Calculated properties

formula, symmetry, system, functional, remark, E_form [eV per atom], experiment
SrSc₄Ga₅, "P4/mmm, #123", -, PET-OMAD-S (machine-learned potential), -, -0.57, -
CrNi₂S₄, "P1̄, #2", -, DFT (PBEsol), not the ground state, -0.54, -
Mg₆PbO₈, "Fm3̄m, #225", -, DFT-LDA, -, -2.57, -
pyrite-type silicon(IV) oxide, -, -, DFT-LDA, doubtful: it includes the strain energy of another functional's geometry, -2.93, "SiO2 (alpha, P3121): formation enthalpy = -910.94 kJ/mol, or -3.1471 eV/atom (298 K)"
VPt₃Se₄Te₄, "P3m1, #156", spins ferromagnetic, DFT-LDA, doubtful: it includes the strain energy of another functional's geometry, -0.35, -
Au₂InSn₄, "R3̄m, #166", -, MS-PBEl, doubtful: it includes the strain energy of another functional's geometry, -0.15, -
Bi₅SeS₄, "Immm, #71", -, HSE06 hybrid DFT, -, -0.04, -
Cd₂FeO₃Cl, "P4/nmm, #129", -, rev-vdW-DF2, -, -1.09, -
KLaSn₂O₆, "I4̄2m, #121", -, MACE-MPA-0 (machine-learned potential), -, -2.24, -
WAl₂Mo₂C₅, "R3m, #160", -, r2SCAN meta-GGA, -, 0.13, -
TiSSe, "Pc, #7", -, DFT (PBEsol), -, -0.91, -
NaLi₅S₆, "R32, #155", -, r2SCAN meta-GGA, -, -1.03, -
ZnHg3Se2Te2, Cmm2, -, r2SCAN meta-GGA, -, -0.32, -
In₂Al₃As₃Bi₂, "Imm2, #44", -, DFT (PBEsol), -, -0.12, -
Li₂AlGaSSe₃, "P1, #1", -, DFT (PBEsol), -, -1.02, -
TiO, P-62m, -, MACE-MPA-0 (machine-learned potential), -, -2.52, "TiO (cubic, Fm-3m): formation enthalpy = -519.7 kJ/mol (298 K)"